First-principles data

compound  space group  case  functional  remark  result
iridium monosilicide (IrSi)  Pnma  Nᵢ migration  RPBE on rescaled r²SCAN geometries  not checked against measurements; reaching this path from the most stable site may cost more  migration barrier for diffusion in three dimensions (without zero-point energy) 1.41 eV; migration barrier for diffusion in three dimensions (with zero-point energy from r2SCAN) 1.37 eV
trinickel silicide (Ni₃Si)  Pm3̄m  Cᵢ migration  DFT (r2SCAN)  not checked against measurements  migration barrier for diffusion in three dimensions (without zero-point energy) 2.13 eV; migration barrier for diffusion in three dimensions (with zero-point energy) 2.07 eV
molybdenum (Mo)  Im3̄m  Bᵢ migration  DFT (r2SCAN)  this method missed its lab check on diffusivities  migration barrier for diffusion in three dimensions (without zero-point energy) 1.28 eV; migration barrier for diffusion in three dimensions (with zero-point energy) 1.24 eV
nickel monosilicide (NiSi)  Pnma  Hᵢ migration  PBEsol on rescaled r²SCAN geometries  not checked against measurements  migration barrier for diffusion in three dimensions (without zero-point energy) 0.46 eV; migration barrier for diffusion in three dimensions (with zero-point energy from r2SCAN) 0.45 eV
titanium monoaluminide (TiAl)  P4/mmm  Nᵢ migration  RPBE on rescaled r²SCAN geometries  not checked against measurements; run without spin, though r2SCAN would give the crystal moments; reaching this path from the most stable site may cost more  migration barrier for diffusion in three dimensions (without zero-point energy) 2.21 eV; migration barrier for diffusion in three dimensions (with zero-point energy from r2SCAN) 2.18 eV
platinum (Pt)  Fm3̄m  Fᵢ migration  r²SCAN+rVV10 on rescaled r²SCAN geometries  not checked against measurements; run without spin, though r2SCAN would give the crystal moments  migration barrier for diffusion in three dimensions (without zero-point energy) 0.71 eV; migration barrier for diffusion in three dimensions (with zero-point energy from r2SCAN) 0.70 eV
platinum dialuminide (PtAl₂)  Fm3̄m  Hᵢ migration  DFT (r2SCAN)  not checked against measurements  migration barrier for diffusion in three dimensions (without zero-point energy) 0.23 eV
V  Im-3m  O migration by the interstitial mechanism  DFT (r2SCAN)  this method missed its lab check on diffusivities; run without spin, though r2SCAN would give the crystal moments  migration barrier for diffusion in three dimensions (without zero-point energy) 1.30 eV; migration barrier for diffusion in three dimensions (with zero-point energy) 1.27 eV
Ir  Fm-3m  C migration by the interstitial mechanism  DFT (r2SCAN)  this method missed its lab check on diffusivities  migration barrier for diffusion in three dimensions (without zero-point energy) 1.55 eV; migration barrier for diffusion in three dimensions (with zero-point energy) 1.54 eV
tantalum(III) nitride (TaN)  P6̄m2  Bᵢ migration, in its equilibrium configuration B kicks out a host N atom and occupies its site  RPBE on rescaled r²SCAN geometries  not checked against measurements; the path seems to pass a lower site, so the real barrier is higher; reaching this path from the most stable site may cost more  migration barrier for diffusion in three dimensions (without zero-point energy) 2.86 eV; migration barrier for diffusion in three dimensions (with zero-point energy from r2SCAN) 2.85 eV
titanium disilicide (TiSi₂)  Fddd  Bᵢ migration  DFT (r2SCAN)  not checked against measurements  migration barrier for diffusion in three dimensions (without zero-point energy) 2.01 eV; migration barrier for diffusion in three dimensions (with zero-point energy) 1.99 eV
W  Pm-3n  F migration by the interstitial mechanism  DFT (r2SCAN)  not checked against measurements  migration barrier for diffusion in three dimensions (without zero-point energy) 0.59 eV; migration barrier for diffusion in three dimensions (with zero-point energy) 0.58 eV
RuTi  Pm3̄m  Hᵢ migration  RPBE on rescaled r²SCAN geometries  not checked against measurements  migration barrier for diffusion in three dimensions (without zero-point energy) 0.31 eV; migration barrier for diffusion in three dimensions (with zero-point energy from r2SCAN) 0.30 eV
hafnium(III) nitride (HfN)  Fm3̄m  Oᵢ migration  RPBE on rescaled r²SCAN geometries  not checked against measurements  migration barrier for diffusion in three dimensions (without zero-point energy) 2.21 eV; migration barrier for diffusion in three dimensions (with zero-point energy from r2SCAN) 2.17 eV
CoAl  Pm-3m  O migration by the interstitial mechanism  PBEsol on rescaled r²SCAN geometries  not checked against measurements; run without spin, though r2SCAN would give the crystal moments; the barrier differs much at the rougher settings that chose the path  migration barrier for diffusion in three dimensions (without zero-point energy) 0.38 eV; migration barrier for diffusion in three dimensions (with zero-point energy from r2SCAN) 0.38 eV
copper (Cu)  Fm3̄m  Iᵢ migration, in its equilibrium configuration I kicks out a host Cu atom and occupies its site  r²SCAN+rVV10 on rescaled r²SCAN geometries  not checked against measurements; the small cell strains the interstitial, raising its energy; the small cell strains the saddle, raising its energy  migration barrier for diffusion in three dimensions (without zero-point energy) 1.03 eV; migration barrier for diffusion in three dimensions (with zero-point energy from r2SCAN) 1.03 eV